Simulation summary

a-InGaZnO4, O atom (neighbours Ga at 1.85 Å (which has 4 O), Zn at 2.04 Å (5 O), In at 2.22 Å (5 O), Zn at 2.37 Å (5 O); 3.62 Å from the defect) at an O vacancy holding one H (charge -1; as H on metal; the missing O was bonded to 3 In and 1 Zn; nearest metals Zn at 1.7 Å, In at 2.0 Å, In at 2.3 Å, In at 2.3 Å and Zn at 3.0 Å) | HSE06 ΔSCF on r²SCAN geometries (remark: not checked against measurements; a learned potential made the glass; it may ionize in a larger cell; metals trap two of the electrons, and in HSE06 such forms are almost never as stable as charge +1; without the cell's charged background, about 0.2 eV higher per unit of positive charge) | XPS chemical shift ΔEb of the O 1s level relative to its mean in the defect-free film: -0.63 eV
dimerized Si(100) (2×1) with a monolayer of F, one on each dimer atom, O atom (bonded to Mo) of intact adsorbed MoO2Cl2, surface concentration Γ = 0.85 nm⁻² | PBEsol ΔSCF on r²SCAN+rVV10 geometries (remark: not checked against measurements; a bond of the surface opens; less sure, as electrons probably drifted into a level that the hole pulls down) | O 1s core-level shift with respect to Mo-bound O in gaseous MoO2Cl2: -1.28 eV
α-cristobalite SiO2(101) with 4.9 single silanols per nm², O atom (in C3H11HfO3Si; bonded to H and Hf; accepting an H bond from O; one of 2 alike) of the adsorbed product of the step Hf-O-H* + SiMe3(NMe2) → Hf-O-SiMe3* + HNMe2 (earlier: HfCl4 binds at O-H and loses Cl as HCl, then H2O replaces the grafted group's Cl with OH, releasing HCl (three times)), coverage 0.61 per nm² | PBEsol ΔSCF on r²SCAN+rVV10 geometries (remark: not checked against measurements; the product may have lower forms) | ΔBE(O 1s) vs. gas-phase H2O (reference O bonded to 2 H): -2.24 eV
amorphous oxide of In and Zn in the atomic ratio 1:3, random atom, pristine structure | LAK ΔSCF on r²SCAN geometries (remark: not checked against measurements; a learned potential made the glass) | chemical shift of the O 1s binding energy with respect to its average in the defect-free film, averaged over the 11 O atoms bound to 1 In and 3 Zn: 0.01 eV | average O 1s chemical shift for oxygen bonded to 4 Zn (6 sites, relative to the mean oxygen binding energy in the defect-free film): 0.21 eV | mean Zn 2p binding energy of 8 sites minus that of all Zn atoms in the defect-free film: -0.05 eV | Zn 2p core-level shift (CLS) from the mean Zn 2p BE of the defect-free film, minimum across 8 sites: -0.45 eV | Zn 2p core-level shift (CLS) from the mean Zn 2p BE of the defect-free film, maximum across 8 sites: 0.25 eV | 1-standard-deviation spread of the Zn 2p XPS chemical shift over 8 sites: 0.24 eV